{"compound": "Cu3TaSe2S2", "space_group": "Cmm2", "method": "DFT-r2SCAN", "electric field gradient Vzz at Ta [×10²¹ V/m²]": 2.58, "asymmetry parameter of the electric field gradient at Ta": 0.65, "size of the Ta NMR quadrupolar coupling CQ [MHz]": 198, "position of the highest-frequency peak in the tantalum NQR spectrum [MHz]": 40.4, "electric field gradient Vzz at Se [×10²¹ V/m²]": -7.40, "asymmetry parameter of the electric field gradient at Se": 0.14}
{"compound": "ScZrCu2Sn2", "space_group": "P3m1", "method": "DFT-r2SCAN", "electric field gradient Vzz at Sc [×10²¹ V/m²]": -2.27, "asymmetry parameter of the electric field gradient at Sc": 0.00, "size of the Sc NMR quadrupolar coupling CQ [MHz]": 12.1, "position of the highest-frequency peak in the scandium NQR spectrum [MHz]": 2.59, "electric field gradient Vzz at Zr [×10²¹ V/m²]": -5.57, "asymmetry parameter of the electric field gradient at Zr": 0.00}
{"compound": "Zr6NiAu2", "space_group": "P-62m", "method": "DFT-r2SCAN", "electric field gradient Vzz at Ni [×10²¹ V/m²]": 7.93, "asymmetry parameter of the electric field gradient at Ni": 0.00, "size of the Ni NMR quadrupolar coupling CQ [MHz]": 31.1, "position of the highest-frequency peak in the nickel NQR spectrum [MHz]": 15.5}
{"compound": "RbPdAuCl6", "space_group": "Cm", "method": "r²SCAN+rVV10", "electric field gradient Vzz at Rb [×10²¹ V/m²]": -1.24, "asymmetry parameter of the electric field gradient at Rb": 0.75, "size of the Rb NMR quadrupolar coupling CQ [MHz]": 4.01, "position of the highest-frequency peak in the rubidium NQR spectrum [MHz]": 2.19}
{"compound": "TaNb3Ga2B2", "space_group": "P3m1", "method": "DFT-r2SCAN", "electric field gradient Vzz at Ta [×10²¹ V/m²]": 9.07, "asymmetry parameter of the electric field gradient at Ta": 0.00, "size of the Ta NMR quadrupolar coupling CQ [MHz]": 695, "position of the highest-frequency peak in the tantalum NQR spectrum [MHz]": 149}
{"compound": "K3InSe3", "space_group": "C2/m", "method": "r²SCAN+rVV10", "electric field gradient Vzz at In [×10²¹ V/m²]": 10.7, "asymmetry parameter of the electric field gradient at In": 0.69, "size of the In NMR quadrupolar coupling CQ [MHz]": 199, "position of the highest-frequency peak in the indium NQR spectrum [MHz]": 31.9}
{"compound": "Na2CuPt2O6", "space_group": "C2/m", "method": "r²SCAN+U", "electric field gradient Vzz at Na [×10²¹ V/m²]": -0.66, "asymmetry parameter of the electric field gradient at Na": 0.27, "size of the Na NMR quadrupolar coupling CQ [MHz]": 1.67, "position of the highest-frequency peak in the sodium NQR spectrum [MHz]": 0.843, "electric field gradient Vzz at Cu [×10²¹ V/m²]": 21.6, "asymmetry parameter of the electric field gradient at Cu": 0.16}
{"compound": "LaRh2Ga5", "space_group": "Immm", "method": "DFT-r2SCAN", "electric field gradient Vzz at La [×10²¹ V/m²]": 11.9, "asymmetry parameter of the electric field gradient at La": 0.04, "size of the La NMR quadrupolar coupling CQ [MHz]": 59.1, "position of the highest-frequency peak in the lanthanum NQR spectrum [MHz]": 12.7, "electric field gradient Vzz at Rh [×10²¹ V/m²]": -2.41, "asymmetry parameter of the electric field gradient at Rh": 0.87}
{"compound": "TiNbIrPt", "space_group": "Pmmm", "method": "DFT-r2SCAN", "electric field gradient Vzz at Ti [×10²¹ V/m²]": -0.69, "asymmetry parameter of the electric field gradient at Ti": 0.82, "size of the Ti NMR quadrupolar coupling CQ [MHz]": 4.14, "position of the highest-frequency peak in the titanium NQR spectrum [MHz]": 0.822, "electric field gradient Vzz at Nb [×10²¹ V/m²]": -1.87, "asymmetry parameter of the electric field gradient at Nb": 0.68}
{"compound": "Rb2NpF7", "space_group": "C2/c", "method": "r²SCAN+U", "electric field gradient Vzz at Rb [×10²¹ V/m²]": -2.51, "asymmetry parameter of the electric field gradient at Rb": 0.96, "size of the Rb NMR quadrupolar coupling CQ [MHz]": 8.11, "position of the highest-frequency peak in the rubidium NQR spectrum [MHz]": 4.63}
{"compound": "CsCuIn2Br8", "space_group": "R-3", "method": "r²SCAN+rVV10", "electric field gradient Vzz at Cs [×10²¹ V/m²]": 1.15, "asymmetry parameter of the electric field gradient at Cs": 0.00, "size of the Cs NMR quadrupolar coupling CQ [MHz]": 0.096, "position of the highest-frequency peak in the cesium NQR spectrum [MHz]": 0.021, "electric field gradient Vzz at Cu [×10²¹ V/m²]": -0.76, "asymmetry parameter of the electric field gradient at Cu": 0.00}
{"compound": "Nb2CuGa", "space_group": "P4/mmm", "method": "DFT-r2SCAN", "electric field gradient Vzz at Nb [×10²¹ V/m²]": 5.73, "asymmetry parameter of the electric field gradient at Nb": 0.76, "size of the Nb NMR quadrupolar coupling CQ [MHz]": 44.4, "position of the highest-frequency peak in the niobium NQR spectrum [MHz]": 7.04, "electric field gradient Vzz at Cu [×10²¹ V/m²]": -4.07, "asymmetry parameter of the electric field gradient at Cu": 0.00}
{"compound": "Ba2MgPtO6", "space_group": "Fm-3m", "method": "DFT-r2SCAN", "electric field gradient Vzz at Ba [×10²¹ V/m²]": 0.00, "electric field gradient Vzz at Mg [×10²¹ V/m²]": 0.00, "electric field gradient Vzz at Pt [×10²¹ V/m²]": 0.00, "electric field gradient Vzz at O [×10²¹ V/m²]": 11.1, "asymmetry parameter of the electric field gradient at O": 0.00, "size of the O NMR quadrupolar coupling CQ [MHz]": 6.85}
{"compound": "Ca2LaRuO6", "space_group": "P-1", "method": "DFT-r2SCAN", "electric field gradient Vzz at La [×10²¹ V/m²]": -7.75, "asymmetry parameter of the electric field gradient at La": 0.24, "size of the La NMR quadrupolar coupling CQ [MHz]": 38.6, "position of the highest-frequency peak in the lanthanum NQR spectrum [MHz]": 8.22}
{"compound": "LaRhGa", "space_group": "Pnma", "method": "DFT-r2SCAN", "electric field gradient Vzz at La [×10²¹ V/m²]": 4.66, "asymmetry parameter of the electric field gradient at La": 0.39, "size of the La NMR quadrupolar coupling CQ [MHz]": 23.2, "position of the highest-frequency peak in the lanthanum NQR spectrum [MHz]": 4.90, "electric field gradient Vzz at Rh [×10²¹ V/m²]": 8.58, "asymmetry parameter of the electric field gradient at Rh": 0.05}
{"compound": "K3Ba2CeO6", "space_group": "C2/m", "method": "DFT-r2SCAN", "electric field gradient Vzz at Ba [×10²¹ V/m²]": 20.7, "asymmetry parameter of the electric field gradient at Ba": 0.22, "size of the Ba NMR quadrupolar coupling CQ [MHz]": 118, "position of the highest-frequency peak in the barium NQR spectrum [MHz]": 59.6}
{"compound": "ScNb2Ge2", "space_group": "P4/mbm", "method": "DFT-r2SCAN", "electric field gradient Vzz at Sc [×10²¹ V/m²]": -1.97, "asymmetry parameter of the electric field gradient at Sc": 0.00, "size of the Sc NMR quadrupolar coupling CQ [MHz]": 10.5, "position of the highest-frequency peak in the scandium NQR spectrum [MHz]": 2.24, "electric field gradient Vzz at Nb [×10²¹ V/m²]": -0.92, "asymmetry parameter of the electric field gradient at Nb": 0.18}
{"compound": "Y2Cu2Ga", "space_group": "Immm", "method": "DFT-r2SCAN", "electric field gradient Vzz at Y [×10²¹ V/m²]": 2.21, "asymmetry parameter of the electric field gradient at Y": 0.54, "electric field gradient Vzz at Cu [×10²¹ V/m²]": 4.48, "asymmetry parameter of the electric field gradient at Cu": 0.17, "size of the Cu NMR quadrupolar coupling CQ [MHz]": 23.8, "position of the highest-frequency peak in the copper NQR spectrum [MHz]": 12.0}
{"compound": "Li2BeSiS4", "space_group": "I-4", "method": "DFT-r2SCAN", "electric field gradient Vzz at Be [×10²¹ V/m²]": 0.016, "asymmetry parameter of the electric field gradient at Be": 0.00, "size of the Be NMR quadrupolar coupling CQ [MHz]": 0.021, "position of the highest-frequency peak in the beryllium NQR spectrum [MHz]": 0.010, "electric field gradient Vzz at Si [×10²¹ V/m²]": 0.158, "asymmetry parameter of the electric field gradient at Si": 0.00}
{"compound": "PtCuAu14", "space_group": "Amm2", "method": "DFT-r2SCAN", "electric field gradient Vzz at Cu [×10²¹ V/m²]": -1.07, "asymmetry parameter of the electric field gradient at Cu": 0.18, "size of the Cu NMR quadrupolar coupling CQ [MHz]": 5.71, "position of the highest-frequency peak in the copper NQR spectrum [MHz]": 2.87}
{"compound": "Na2CeP2", "space_group": "P-3m1", "method": "DFT-r2SCAN", "electric field gradient Vzz at Na [×10²¹ V/m²]": 0.127, "asymmetry parameter of the electric field gradient at Na": 0.00, "size of the Na NMR quadrupolar coupling CQ [MHz]": 0.318, "position of the highest-frequency peak in the sodium NQR spectrum [MHz]": 0.159, "electric field gradient Vzz at Ce [×10²¹ V/m²]": 9.25, "asymmetry parameter of the electric field gradient at Ce": 0.00}
{"compound": "Ba2YCu3O7", "space_group": "Pmmm", "method": "DFT-r2SCAN", "electric field gradient Vzz at Ba [×10²¹ V/m²]": 10.5, "asymmetry parameter of the electric field gradient at Ba": 0.97, "size of the Ba NMR quadrupolar coupling CQ [MHz]": 59.9, "position of the highest-frequency peak in the barium NQR spectrum [MHz]": 34.3, "electric field gradient Vzz at Y [×10²¹ V/m²]": -2.08, "asymmetry parameter of the electric field gradient at Y": 0.83}
{"compound": "LaRh2In", "space_group": "P63/mmc", "method": "DFT-r2SCAN", "electric field gradient Vzz at In [×10²¹ V/m²]": 13.0, "asymmetry parameter of the electric field gradient at In": 0.00, "size of the In NMR quadrupolar coupling CQ [MHz]": 243, "position of the highest-frequency peak in the indium NQR spectrum [MHz]": 40.6}
{"compound": "BaAuZn2Al", "space_group": "I4mm", "method": "DFT-r2SCAN", "electric field gradient Vzz at Ba [×10²¹ V/m²]": 3.51, "asymmetry parameter of the electric field gradient at Ba": 0.00, "size of the Ba NMR quadrupolar coupling CQ [MHz]": 20.0, "position of the highest-frequency peak in the barium NQR spectrum [MHz]": 10.0, "electric field gradient Vzz at Zn [×10²¹ V/m²]": -2.59, "asymmetry parameter of the electric field gradient at Zn": 0.75}